Crystal & Symmetry & System & Theory & Remark & ΔE_sub [eV] \\
\hline
bismuth orthosilicate (Bi4Si3O12) & I-43d & Mg-on-Si substitution, 1 in 6 & DFT (PBEsol) & - & 5.83 \\
BiSb2GaTe6 & P1 & Se-on-Te substitution (site 2 of 6), 1 in 18 & rVV10 & doubtful: the cells may differ in a second way, such as a distortion that only some of them made, so their differences needn't come from the stated change & -0.59 \\
Sr2ZnGa3Al4 & P-4m2 & Au-on-Ga substitution (4-fold site), 1 in 12 & optB86b-vdW & doubtful: it includes the strain energy of another functional's geometry & -0.67 \\
fluorite-type PtAl2 & Fm-3m & In substituting for Pt, 1 in 16 & DFT (PBEsol) & doubtful & 2.92 \\
Ga2Al4As5Sb & Cm & Si-on-As substitution (site 2 of 5), 1 in 15 & PET-MAD-S 1.6 (machine-learned potential) & - & 1.70 \\
V2P & Pnma & Mo substituting for V (13-fold site), 1 in 16 & PET-MAD-S 1.6 (machine-learned potential) & - & 0.62 \\
scandium(III) sulfide (Sc2S3) & Fddd & Se-on-S substitution (site 2 of 2), 1 in 24 & HSE06 hybrid DFT & doubtful: it includes the strain energy of another functional's geometry & 0.35 \\
LaFeSi2 & Cmcm & Ge-on-Si substitution (5-fold site), 1 in 16 & r2SCAN meta-GGA & - & 0.46 \\
InGaAlSb3 & P3m1 & Pb-on-In substitution (site 1 of 2), 1 in 6 & vdW-DF3-opt1 & doubtful: it includes the strain energy of another functional's geometry & 0.88 \\
Sn3Ge5Si4 & Cm & Sb-on-Sn substitution (next to 3 Ge and 1 Sn), 1 in 9 & rMS-RPBEl & doubtful: it includes the strain energy of another functional's geometry & 0.33 \\
CuAl5 & P4/mmm & Si-on-Al substitution (site 1 of 3), 1 in 20 & HSE06 hybrid DFT & doubtful: it includes the strain energy of another functional's geometry & 0.58 \\
In2AlSb3 & Cmc21 & Mg substituting for Al, 1 in 4 & vdW-DF2 & doubtful: it includes the strain energy of another functional's geometry & -0.67 \\